## ferroelectric orthorhombic HfO₂, aluminum-on-hafnium substitution neighboring a fluorine-on-oxygen substitution, charge +1, spin 1/2, on the O site with 3 Hf at a mean 2.10 Å, about C1 symmetry, nucleus: Hf with 7 O at 2.01 to 2.55 Å, 2.55 Å from the atom with the most spin
HSE06 hybrid DFT results
remark: a lower, rearranged state exists; the electron may be partly the host's own; the isotropic part lacks core polarization
isotropic ¹⁷⁷Hf hyperfine coupling a: -5.37 MHz
axial ¹⁷⁷Hf hyperfine coupling b (A∥ = a + 2b): 0.85 MHz

## α-quartz SiO₂ [P3₂21], technetium-on-silicon substitution, spin state with total moment 3 μB for defect charge 0 and 4 μB for defect charge -1
HSE06 hybrid DFT results
remark: from an extrapolated curve; such barriers missed their lab check, and real ones can be far lower
classical capture barrier from the configuration-coordinate curves (electron capture at charge 0): 0.46 eV
classical capture barrier from the configuration-coordinate curves (hole capture at charge -1): 2.10 eV

## atomic F on the Mo(111) surface, the most weakly bound atom of an adsorbed layer of 5.8 F atoms/nm² (3 per cell), with the others left on the surface, most stable site
rev-vdW-DF2 results
remark: metastable, as a structure with another adatom moved lies lower
largest displacement of a host atom (in the cell, from all its F atoms together): 0.09 Å
strain energy of the host lattice (in the cell, from all its F atoms together): 0.25 eV

## (0001) face of alpha-phase Al₂O₃, hydroxylated to 5.1 terminally bound and 5.1 bridge-bonded OH per nm², O atom (bonded to H and C, and to Al of the surface; donating an H bond to O) of intact adsorbed MeOH, adsorbed at a surface density of 0.73 × 10¹⁴ per cm²
HSE06 ΔSCF on r²SCAN+rVV10 geometries results
remark: a bond of the surface opens
core-level O 1s binding energy (from the vacuum level of the adsorbate-free surface, calibrated to one measured line): 540.18 eV
core-level O 1s binding-energy shift (relative to the substrate's own line): 3.69 eV

## alpha-GaN, phosphorus-on-nitrogen substitution neighboring beryllium at an interstitial site, charge +1, spin 1/2, about Cs symmetry, nucleus: Ga with 3 N at 1.92 Å and 1 P at 2.24 Å, 4.3 Å from the atom with the most spin
PBEsol on HSE06 geometries results
remark: this charge is never the stable one; the isotropic part lacks core polarization
isotropic ⁶⁹Ga hyperfine coupling a: 176 MHz
axial ⁶⁹Ga hyperfine coupling b (A∥ = a + 2b): 4.59 MHz

## free-standing (-111) slab of monoclinic (P21/c) HfO₂ with 6 cation layers, 1 substitutional Ca (Hf site, second cation layer) and 1 V_O per 44 Å² supercell, clean slab
one-shot HSE06 on r²SCAN+rVV10 orbitals and geometries results
remark: not checked against measurements; includes a move of the O vacancy to the surface
solution energy (taking up rock-salt CaO and giving off monoclinic HfO2): 0.580 eV per Ca

## SiC [P6₃mc], P_C at the C core of the basal-plane 90° Shockley partial dislocation, 4H polytype, Burgers vector 1/3⟨1-100⟩, line along ⟨11-20⟩, glide plane (0001), core structure: glide set, with the single-period reconstruction, one defect per 12.3 Å of line
r2SCAN meta-GGA results
distance from P to its nearest atom (at the core, charge +1): 1.85 Å
Löwdin charge of P (at the core, charge +1): 0.19 e
distance of its best site from the core's centre (charge +1): 0.7 Å
excess Voronoi volume of its best site in the clean core (charge +1): -6.0 %

## an extra Mo atom in amorphous Y2Si2O7, charge +4, Fermi level at mid-gap, mean over cells' lowest sites
DD-PBE0 on r²SCAN geometries results
remark: not checked against measurements; a learned potential made the glass
solution energy (against a free Mo atom): -3.31 eV

## monoclinic ZrO₂, aluminum-on-zirconium substitution neighboring a germanium-on-zirconium substitution, charge 0, spin 1/2, about C1 symmetry, nucleus: Al with 6 O at 1.88 to 2.01 Å, part of the defect, 1.93 Å from the atom with the most spin
PBEsol on HSE06 geometries results
remark: a lower, rearranged state exists; the isotropic part lacks core polarization
isotropic ²⁷Al hyperfine coupling a: -20.0 MHz
axial ²⁷Al hyperfine coupling b (A∥ = a + 2b): 0.85 MHz

## tetragonal perovskite TiBaO₃, bismuth-on-barium substitution
DD-RSH-CAM + a hydrogenic model with r²SCAN's band mass results
remark: the perfect host is probably unstable at 0 K; spin-orbit coupling matters here, and is left out
transition level above valence band (+1/0): 4.31 eV
transition level below conduction band (+1/0): 0.00 eV

## a-GaZnO (Ga:Zn = 2:1), Ga atom (bonded to 5 O; 3.29 Å from the defect) at an O vacancy holding one H (charge -1; as H on metal; the missing O was bonded to 2 Ga and 1 Zn; nearest metals Ga at 1.7 Å, Zn at 2.0 Å, Ga at 2.5 Å, Zn at 3.0 Å and Ga at 3.1 Å)
r2SCAN meta-GGA results
remark: not checked against measurements; a learned potential made the glass; metals trap two of the electrons; without the cell's charged background, about 0.2 eV higher per unit of positive charge; with the core hole its sign may differ
initial-state Ga 1s binding-energy shift (relative to its element's mean in the defect-free film): -0.11 eV
initial-state Ga 1s binding-energy shift (relative to the same atom without the defect): -0.21 eV

## amorphous LaAlO3, reaction La-O + HBr → La-Br + H-O of one molecule with one La-O bond, at one 2.67 Å bond picked as typical, with the attacked La bonded to 7 O, and the leaving O to 1 Al and 3 La at angles of 100°, 102° and 103° to the bond, in the product
r²SCAN+rVV10 results
remark: a learned potential made the glass; other bonds change too; the molecule falls apart with no barrier
distance from the attacked La to the leaving O: 3.43 Å
distance from the attacked La to the molecule's Br: 3.12 Å
distance from the molecule's Br to the transferred H: 4.15 Å
distance from the leaving O to the transferred H: 1.01 Å

## diamond cubic Si [Fd-3m], platinum at a substitutional site neighboring lithium at an interstitial site, charge -1, spin 1, about Cs symmetry, nucleus: Si with 1 Pt at 2.33 Å, 3 Si at 2.34 to 2.35 Å and 1 Li at 2.63 Å, 2.33 Å from the atom with the most spin
PBEsol on HSE06 geometries results
remark: the ground state is unsure; sensitive to the k-mesh
net spin on the atom (in its Voronoi cell): 0.089 electrons

## beta-Si₃N₄ [P6₃/m], iridium-on-silicon substitution, charge -2, spin 1/2, about C1 symmetry, nucleus: N with 3 Si at 1.73 to 1.78 Å, 3.09 Å from the atom with the most spin
HSE06 hybrid DFT results
remark: the ground state is unsure
isotropic ¹⁴N hyperfine coupling a: 14.2 MHz
axial ¹⁴N hyperfine coupling b (A∥ = a + 2b): 2.27 MHz
quadrupole coupling eQVzz/h of ¹⁴N: -2.17 MHz
field-gradient asymmetry η: 0.15
net spin on the atom (in its Voronoi cell): 0.057 electrons
net s spin on the atom (in its PAW sphere): 0.005 electrons

## MgO [Fm-3m], Li on Mg's site next to Li on Mg's site, in its lowest form at each charge
DD-r²SCAN results
remark: the pair may not be bound; not checked against measurements
relaxation volume (charge -2, Fermi level at the valence band top): 2.3 Å³
relaxation volume (charge -2, Fermi level at the conduction band bottom): -18.5 Å³
slope of the formation energy with tensile biaxial strain in the (001) plane (charge -2, Fermi level at the valence band top, minimum over orientations): -39 meV/%
slope of the formation energy with tensile biaxial strain in the (001) plane (charge -2, Fermi level at the valence band top, maximum over orientations): -34 meV/%
slope of the formation energy with tensile strain under uniaxial stress along [110] (charge -2, Fermi level at the valence band top, minimum over orientations): -19 meV/%
slope of the formation energy with tensile strain under uniaxial stress along [110] (charge -2, Fermi level at the valence band top, maximum over orientations): -16 meV/%